Computed values

Task: estimate the PET-MAD-S 1.6 (machine-learned potential) result for YSi2 in C2/m.
Answer: heat of formation -0.58 eV atom⁻¹

Task: estimate the PET-OMAD-S (machine-learned potential) result for C$_4$MoTi$_3$ in No. 139.
Answer: heat of formation -0.76 eV atom⁻¹

Q: What does PET-OMat-S (machine-learned potential) give for ordered PbSe$_{0.5}$Te$_{0.5}$ in No. 123?
A: The heat of formation is -0.46 eV atom⁻¹.

Task: estimate the MS2 result for W4IrRhAl6 in P-3m1 (remark: doubtful: it includes the strain energy of another functional's geometry).
Answer: heat of formation -0.30 eV atom⁻¹

Q: What does MACE-MPA-0 (machine-learned potential) give for CdSe$_4$Sn$_3$ in No. 166 (12% unlike-species pairs, R3m ordering)?
A: The heat of formation is -0.45 eV atom⁻¹.

Task: estimate the HSE06 result for HfSe$_6$SnSr$_2$ in No. 99 (remark: doubtful: it includes the strain energy of another functional's geometry).
Answer: heat of formation -1.20 eV atom⁻¹

Q: What does HSE06 give for CaO$_7$V$_2$Zn in No. 5?
A: The heat of formation is -2.48 eV atom⁻¹.

Q: What does PBEsol give for YCuTe2 in P-3m1?
A: The heat of formation is -0.84 eV atom⁻¹.

Q: What does r2SCAN+rVV10 give for Mo$_2$Te$_6$W in No. 187?
A: The heat of formation is -0.22 eV atom⁻¹.

Task: estimate the PBEsol result for Ge$_5$SSe$_4$SnTe in No. 8.
Answer: heat of formation -0.25 eV atom⁻¹

Q: What does vdW-DF-C09 give for AlBaLaO$_4$ in No. 74 (remark: doubtful: it includes the strain energy of another functional's geometry)?
A: The heat of formation is -3.17 eV atom⁻¹.

Q: What does PBEsol give for I$_4$In$_2$Sn in No. 12?
A: The heat of formation is -0.59 eV atom⁻¹.

Task: estimate the r2SCAN result for Nb$_2$P$_3$ in No. 63.
Answer: heat of formation -0.57 eV atom⁻¹

Task: estimate the PBEsol result for ordered YLiSe$_{0.75}$S$_{0.25}$Te in No. 6.
Answer: heat of formation -1.47 eV atom⁻¹

Task: estimate the r2SCAN result for Hf3Pd in Pm-3n.
Answer: heat of formation -0.26 eV atom⁻¹

Q: What does rev-vdW-DF2 give for MoReTe$_4$ in No. 11?
A: The heat of formation is -0.09 eV atom⁻¹.